First-principles data

At the DFT (PBEsol) level, the (11-20) surface of Lu2PBi in R-3m (6.0 Å film) shows an average nearest-neighbor distance of 2.794 Å, a distance between the top and bottom atomic planes of the slab of 4.814 Å and a shortest interatomic distance d_min of 2.678 Å.
At the PET-OMat-S (machine-learned potential) level, monoclinic intermetallic Fe₃Ni₂ in #12 (remark: without LO-TO splitting) shows a highest phonon wavenumber at q = 0 (without LO–TO splitting) of 284 cm^-1.
According to DFT (PBEsol), cubic palladium diselenide(100) in #205 (12.4 Å thick film) has a near-Fermi-level density of states (DOS, window half-width ≈ 0.2 eV) of 0.466 states/eV per atom.
At the hybrid DFT (HSE06) level, the (100) surface of MnSeO3 in Pnma (6.0 Å film) (remark: not the ground state) shows an ionisation energy of 6.9 eV.